First-principles data

Formula & System & Functional & Remark & ¹⁸¹Ta isotropic hyperfine constant a [MHz] \\
\hline
baddeleyite (zirconia) & magnesium-tantalum pair (MgZr–TaZr), charge -2, spin 1/2, about C1 symmetry, nucleus: Ta with 7 O at 2.00 to 2.25 Å, part of the defect and with the most spin & DD-PBE0 on HSE06 geometries & transition-metal guests' couplings missed their lab check; much of the isotropic part may be the PAW potential's error; the PAW potential made test molecules' isotropic parts too large; the orbital term is left out, and may be large; the isotropic part lacks core polarization & -484 \\